DFT results

[HISS] boron nitride (BN) (F-43m, #216), B vacancy defect, net magnetization 2 μB (q = +1), 3 μB (q = 0), metastable geometry for q = +1 (remark: may be a broken-symmetry spin state; such values missed their lab check): emission width at 0 K (electron capture at charge +1) = 0.51 eV
[PBEsol on HSE06 geometries] cubic yttrium oxide, pair made of N replacing O and an Y vacancy defect, charge 0, spin 1, on the Y site with 6 O at a mean 2.28 Å, about C1 symmetry, nucleus: O with 4 Y at 2.29 to 2.31 Å, 3.71 Å from the atom with the most spin: isotropic ¹⁷O hyperfine coupling a = -0.73 MHz, axial ¹⁷O hyperfine coupling b (A∥ = a + 2b) = -0.68 MHz, net spin on the atom (in its Voronoi cell) = 0.007 electrons